Simulation summary

r²SCAN gives TaPdPt [Ama2] a ρ of 16.74 g cm⁻³, an energy relative to competing phases of -24 meV atom⁻¹, an E$_{coh}$ per atom of 6.58 eV/atom and a total density of states (TDOS) at E$_F$ of 0.37 per eV per atom.
r2SCAN+U predicts that Fe$_2$SiO$_4$F [C2/c] has a calculated smallest direct gap of 0.47 eV.
r²SCAN gives Na$_2$CdIrO$_4$ [C2/m] a ΔH$_f$ of -1.32 eV/atom.
r²SCAN predicts that Rb$_2$CoS$_3$ [C2/m] has a ρ of 3.06 g cm⁻³, an energy relative to competing phases of 62 meV atom⁻¹ and an E$_{coh}$ per atom of 3.38 eV/atom.
r2SCAN+rVV10 gives CdMn$_4$Se$_5$ [I-4] a magnetic moment of 0.00 μB/atom.
r²SCAN gives CsKCr$_2$Te$_4$ [R-3m] a modulus of elasticity in shear of 22 GPa and an E of 54 GPa.
r²SCAN predicts that MoRu$_2$B [Cmcm] has a ρ of 10.66 g cm⁻³, an E$_{coh}$ per atom of 6.32 eV/atom and a total density of states (TDOS) at E$_F$ of 0.826 per eV per atom.
r2SCAN+rVV10 gives Be$_5$B$_2$C$_2$ [P3m1] a magnetic moment of 0.00 μB/atom.